Calculated properties

Calculations on the gas-phase dissociation Hf(NMe2)(OEt) → Hf(OEt) + NMe2 with B2GP-PLYP-D3(BJ)//ωB97X-D3(BJ) (remark: not checked against measurements) yield a bond dissociation energy at 0 K of 4.00 eV.

Calculations on the gas-phase dissociation SeH(OtBu) → Se(OtBu) + H with B2GP-PLYP-D3(BJ)//ωB97X-D3(BJ) (remark: not checked against measurements) yield a bond dissociation energy at 0 K of 2.82 eV.

Calculations on the gas-phase dissociation ZrCpMe → ZrCp + CH3 with B2GP-PLYP-D3(BJ)//ωB97X-D3(BJ) (remark: not checked against measurements; a ground state's spin is unsure) yield a bond dissociation energy at 0 K of 3.16 eV.

Calculations on the gas-phase dissociation Hf(NMe2)2(OEt) → Hf(NMe2)2 + OEt with r2SCAN-D4//ωB97X-D3(BJ) (remark: not checked against measurements; a structure keeps a stray imaginary mode) yield a bond dissociation energy at 0 K of 5.12 eV.

Calculations on the dissociation of CBrI into CBr and I in the gas phase with PBE0-D3(BJ)//ωB97X-D3(BJ) (remark: not checked against measurements) yield a bond dissociation energy at 0 K of 2.09 eV.

Calculations on the dissociation of ScCl2I into ScCl2 and I in the gas phase with ωB97M-V//ωB97X-D3(BJ) (remark: not checked against measurements; unsure, as CCSD(T) disagrees) yield a bond dissociation energy at 0 K of 3.51 eV.

Calculations on the gas-phase dissociation CoCp(N2) → CoCp + N2 with PBE0-D3(BJ)//ωB97X-D3(BJ) (remark: not checked against measurements) yield a bond dissociation energy at 0 K of 1.16 eV.

With r2SCAN-D4//ωB97X-D3(BJ), we obtain for the gas-phase dissociation In(SH) → In + SH (remark: not checked against measurements) a bond dissociation energy at 0 K of 3.20 eV.

Calculations on the scission of a free CH2FCH2F molecule yielding two separate CH2F fragments (parent molecule: 1,2-difluoroethane) with PBE0-D3(BJ)//ωB97X-D3(BJ) (remark: not checked against measurements) yield a bond dissociation energy at 0 K of 3.78 eV.

Calculations on the dissociation of O2CH into CO2 and H in the gas phase (parent molecule: the neutral radical of the formato ligand) with r2SCAN-D4//ωB97X-D3(BJ) (remark: not checked against measurements) yield a bond dissociation energy at 0 K of -0.32 eV.

Calculations on the gas-phase dissociation SiH3(dmp) → SiH3 + dmp (dmp: 3-dimethylaminopropyl) with r2SCAN-D4//ωB97X-D3(BJ) (remark: not checked against measurements) yield a bond dissociation energy at 0 K of 3.31 eV.

With ωB97M-V//ωB97X-D3(BJ), we obtain for the dissociation of ZrO(OH) into Zr(OH) and O in the gas phase (remark: not checked against measurements) a bond dissociation energy at 0 K of 7.52 eV.

With CCSD(T)//ωB97X-D3(BJ), we obtain for the gas-phase dissociation MgEtCl → MgEt + Cl (remark: not checked against measurements) a bond dissociation energy at 0 K of 4.89 eV.

Calculations on the gas-phase dissociation HfCl2Br2 → HfCl2Br + Br with PBE0-D3(BJ)//ωB97X-D3(BJ) (remark: not checked against measurements) yield a bond dissociation energy at 0 K of 4.51 eV.

Calculations on the dissociation of MnO2F into MnO2 and F in the gas phase with r2SCAN-D4//ωB97X-D3(BJ) (remark: not checked against measurements; a ground state's spin is unsure) yield a bond dissociation energy at 0 K of 4.68 eV.

With PBE0-D3(BJ)//ωB97X-D3(BJ), we obtain for the gas-phase dissociation Sb(SiMe3)3 → Sb(SiMe3)2 + SiMe3 (remark: not checked against measurements) a bond dissociation energy at 0 K of 2.73 eV.